DFT results

At the DFT-PBEsol level, rhombohedral ordered KCl0.5Br0.5 [R-3m] (ε_biax = +1.5% in the (0001) plane) shows a lattice constant a of 4.571 Å, a lattice constant c of 21.75 Å, a density of 2.450 g/cm³, a mean distance to the nearest neighbour of 3.177 Å, a shortest distance from Br to its first shell of neighbours of 3.253 Å and a longest distance from Br to its first shell of neighbours of 3.253 Å. According to rev-vdW-DF2, B2NP [P3m1] (at 2 GPa) has a lattice constant a of 2.702 Å, a lattice constant c of 18.37 Å, a density of 2.857 g/cm³ and a mean distance to the nearest neighbour of 1.689 Å. At the DFT-r2SCAN level, rhombohedral FePdNi2 [R3m] shows a lattice constant a of 2.607 Å, a lattice constant c of 24.92 Å, a density of 9.500 g/cm³, a mean distance to the nearest neighbour of 2.509 Å, a shortest distance from Pd to its first shell of neighbours of 2.607 Å and a longest distance from Pd to its first shell of neighbours of 2.653 Å. According to DFT-r2SCAN, Pd3Cu3Sn2 [R-3m] has a lattice constant a of 4.372 Å, a lattice constant c of 21.85 Å, a density of 10.29 g/cm³, a mean distance to the nearest neighbour of 2.653 Å, a shortest distance from Pd to its first shell of neighbours of 2.659 Å and a longest distance from Pd to its first shell of neighbours of 3.112 Å. At the DFT-PBE level, tetragonal DyNi9Ge4 [I4/mcm] shows a lattice constant a of 7.911 Å and a lattice constant c of 11.73 Å. According to DFT-PBEsol, monoclinic In2AlGaN4 [Cm] (ε_biax = +0.5% in the (100) plane) has a lattice constant a of 12.22 Å, a lattice constant b of 3.342 Å, a lattice constant c of 5.836 Å, a density of 6.035 g/cm³, a mean distance to the nearest neighbour of 1.979 Å and a shortest distance from Ga to its first shell of neighbours of 1.967 Å. Experimentally, unstrained BaMnSb2 (D023, I4/mmm) has a = 4.53, c = 24.34 Å. According to DFT-r2SCAN, tetragonal BaMnSb2 [I4/mmm] (ε_[110] = +0.75%, uniaxial) has a lattice constant a of 4.490 Å, a lattice constant c of 24.70 Å, a density of 5.815 g/cm³, a mean distance to the nearest neighbour of 3.070 Å, a shortest distance from Mn to its first shell of neighbours of 2.772 Å and a longest distance from Mn to its first shell of neighbours of 2.772 Å. As measured, unstrained MnS (alabandite, Fm-3m) has a density of 4.054 g/cm³. At the DFT-PBEsol level, orthorhombic manganese sulfide [Cmc21] (ε_[100] = +1.5%, uniaxial) shows a lattice constant a of 3.877 Å, a lattice constant b of 6.362 Å, a lattice constant c of 6.314 Å, a density of 3.711 g/cm³, a mean distance to the nearest neighbour of 2.320 Å and a shortest distance from S to its first shell of neighbours of 2.320 Å. According to DFT-PBEsol, YbMn2SbBi [P3m1] has a lattice constant a of 4.391 Å, a lattice constant c of 7.340 Å, a density of 8.313 g/cm³, a mean distance to the nearest neighbour of 2.736 Å, a shortest distance from Yb to its first shell of neighbours of 3.117 Å and a longest distance from Yb to its first shell of neighbours of 3.146 Å. At the DFT-PBE level, Cu2SnMoS6 [R3] shows a lattice constant a of 6.270 Å, a lattice constant c of 17.31 Å, a density of 4.515 g/cm³ and a mean distance to the nearest neighbour of 2.291 Å. According to DFT-PBE, tetragonal InGa3Al2N6 [P-4m2] has a lattice constant a of 3.236 Å, a lattice constant c of 13.77 Å, a density of 5.320 g/cm³, a mean distance to the nearest neighbour of 1.960 Å, a shortest distance from Ga to its first shell of neighbours of 1.968 Å and a longest distance from Ga to its first shell of neighbours of 1.982 Å. According to DFT-PBE, Ba2Pd4PAs3 [P4mm] has a lattice constant a of 4.376 Å, a lattice constant c of 11.69 Å, a density of 7.091 g/cm³ and a mean distance to the nearest neighbour of 2.710 Å. At the DFT-PBEsol level, orthorhombic ordered Hf0.25Ti0.75O2 [C222] (16 GPa) shows a lattice constant a of 5.358 Å, a lattice constant b of 9.276 Å, a lattice constant c of 5.369 Å, a density of 5.602 g/cm³, a mean distance to the nearest neighbour of 1.904 Å and a shortest distance from O to its first shell of neighbours of 1.874 Å. At the rVV10 level, orthorhombic PbMnCl6 [Pmma] shows a lattice constant a of 6.444 Å, a lattice constant b of 10.76 Å, a lattice constant c of 6.160 Å, a density of 3.693 g/cm³ and a mean distance to the nearest neighbour of 2.597 Å. At the PBE+U level, tetragonal EuGa4Al8 [I4/mmm] shows a lattice constant a of 9.269 Å and a lattice constant c of 5.702 Å. Measurements on CV2 (P-3m1) find a = 2.906, c = 4.597 Å (Mo2C type, pseudohexagonal) and a density of 5.75 g/cm³ (Mo2C type, x-ray). At the DFT-PBEsol level, trigonal CV2 [P-3m1] shows a lattice constant a of 2.861 Å, a lattice constant c of 4.481 Å, a density of 5.954 g/cm³ and a mean distance to the nearest neighbour of 2.006 Å.